NbPd2Zn (P4/mmm) by r2SCAN => Pd–Zn nearest-neighbor distance 2.64 Å, Nb–Pd nearest-neighbor distance 2.84 Å
In2Ga4Al (Cmmm) by r2SCAN => Ga–Al nearest-neighbor distance 2.82 Å, Ga–Ga nearest-neighbor distance 2.90 Å, In–In nearest-neighbor distance 3.02 Å
C18H24N4O8S2 (P-1) by r²SCAN+rVV10 => H–O nearest-neighbor distance 0.98 Å, H–N nearest-neighbor distance 1.02 Å, C–H nearest-neighbor distance 1.08 Å, C–N nearest-neighbor distance 1.34 Å, C–C nearest-neighbor distance 1.36 Å, O–S nearest-neighbor distance 1.46 Å
calcium hafnium oxide (P4mm) by r2SCAN => Hf–O nearest-neighbor distance 1.97 Å, Ca–O nearest-neighbor distance 2.43 Å
Rb2MnBr6 (Fm-3m) by r²SCAN+U+rVV10 => Mn–Br nearest-neighbor distance 2.48 Å, Rb–Br nearest-neighbor distance 3.64 Å
Dy2Ni3Si5 (Ibam) by r2SCAN => Ni–Si nearest-neighbor distance 2.27 Å, Dy–Si nearest-neighbor distance 2.85 Å
C20H22N4O6 (P-1) by r²SCAN+rVV10 => H–O nearest-neighbor distance 1.01 Å, C–H nearest-neighbor distance 1.08 Å, O–N nearest-neighbor distance 1.23 Å, C–O nearest-neighbor distance 1.33 Å, C–N nearest-neighbor distance 1.34 Å
Ba4Co2NbMoO12 (Cmmm) by r²SCAN+U => Mo–O nearest-neighbor distance 1.91 Å, Co–O nearest-neighbor distance 1.93 Å, Nb–O nearest-neighbor distance 1.97 Å, Ba–O nearest-neighbor distance 2.84 Å
K2Po (Fm-3m) by r²SCAN+rVV10 => K–Po nearest-neighbor distance 3.59 Å
NaLi3MnH6 (R-3m) by r2SCAN => Mn–H nearest-neighbor distance 1.67 Å, Li–H nearest-neighbor distance 2.01 Å, Na–H nearest-neighbor distance 2.49 Å
C11H11BrN2O2S (P-1) by r²SCAN+rVV10 => C–Br nearest-neighbor distance 1.87 Å
KBaRhH6 (F-43m) by r2SCAN => Rh–H nearest-neighbor distance 1.66 Å, Ba–H nearest-neighbor distance 2.85 Å, K–H nearest-neighbor distance 2.85 Å
BaSn2O3 (Pnn2) by r2SCAN => Sn–O nearest-neighbor distance 2.02 Å, Ba–O nearest-neighbor distance 2.59 Å
Na2NiSnF8 (Cmmm) by r²SCAN+U => Ni–F nearest-neighbor distance 1.89 Å, Sn–F nearest-neighbor distance 1.96 Å, Na–F nearest-neighbor distance 2.18 Å
Cs3Mo2Br9 (P6_3/mmc) by r²SCAN+U+rVV10 => Mo–Br nearest-neighbor distance 2.56 Å, Cs–Br nearest-neighbor distance 3.73 Å
NaAgFeF6 (P42nm) by r²SCAN+U => Fe–F nearest-neighbor distance 1.90 Å, Ag–F nearest-neighbor distance 2.11 Å, Na–F nearest-neighbor distance 2.18 Å
Ca2Pd3 (Immm) by r2SCAN => Pd–Pd nearest-neighbor distance 2.65 Å, Ca–Pd nearest-neighbor distance 2.91 Å
Ba8As5 (C2/m) by r²SCAN+rVV10 => Ba–As nearest-neighbor distance 3.13 Å
BaHoIO6 (P312) by r2SCAN => I–O nearest-neighbor distance 1.89 Å, Ho–O nearest-neighbor distance 2.25 Å, Ba–O nearest-neighbor distance 2.72 Å
LiMnPuO6 (P-31c) by r²SCAN+U => Mn–O nearest-neighbor distance 1.90 Å, Pu–O nearest-neighbor distance 2.00 Å, Li–O nearest-neighbor distance 2.22 Å
Mo5CoRh6 (Immm) by r2SCAN => Mo–Rh nearest-neighbor distance 2.67 Å, Co–Rh nearest-neighbor distance 2.68 Å, Mo–Mo nearest-neighbor distance 2.71 Å
FrNiVF6 (Imma) by r²SCAN+U => V–F nearest-neighbor distance 1.91 Å, Ni–F nearest-neighbor distance 1.97 Å, Fr–F nearest-neighbor distance 3.10 Å
KTlAgCl4 (Cmcm) by r²SCAN+rVV10 => Ag–Cl nearest-neighbor distance 2.48 Å, Tl–Cl nearest-neighbor distance 2.99 Å, K–Cl nearest-neighbor distance 3.06 Å
Ra2InRuO6 (Fm-3m) by r2SCAN => Ru–O nearest-neighbor distance 1.98 Å, In–O nearest-neighbor distance 2.18 Å, Ra–O nearest-neighbor distance 2.94 Å
AuInO2 (P6_3/mmc) by r2SCAN => Au–O nearest-neighbor distance 2.05 Å, In–O nearest-neighbor distance 2.18 Å
C34H38N4O2 (P-1) by r²SCAN+rVV10 => C–H nearest-neighbor distance 1.08 Å, C–N nearest-neighbor distance 1.16 Å, C–O nearest-neighbor distance 1.36 Å, C–C nearest-neighbor distance 1.37 Å
Ca3Cr2(SeO3)6 (R-3c) by r²SCAN+U => Se–O nearest-neighbor distance 1.66 Å, Cr–O nearest-neighbor distance 1.98 Å, Ca–O nearest-neighbor distance 2.43 Å
C6H10Br2HgN2S4 (P-1) by r²SCAN+rVV10 => N–H nearest-neighbor distance 1.03 Å, H–C nearest-neighbor distance 1.09 Å, N–C nearest-neighbor distance 1.32 Å, C–S nearest-neighbor distance 1.69 Å, H–Br nearest-neighbor distance 2.28 Å, Hg–S nearest-neighbor distance 2.51 Å
Ra2ScNpO6 (Fm-3m) by r²SCAN+U => Sc–O nearest-neighbor distance 2.14 Å, Np–O nearest-neighbor distance 2.15 Å, Ra–O nearest-neighbor distance 3.03 Å
Sr3ZrTi2O9 (C2/m) by r2SCAN => Ti–O nearest-neighbor distance 1.92 Å, Zr–O nearest-neighbor distance 2.07 Å, Sr–O nearest-neighbor distance 2.60 Å
Cs3GdF6 (I4/m) by r2SCAN => Gd–F nearest-neighbor distance 2.22 Å, Cs–F nearest-neighbor distance 2.87 Å
Fr5AmO6 (C2/m) by r2SCAN => Am–O nearest-neighbor distance 2.01 Å, Fr–O nearest-neighbor distance 2.94 Å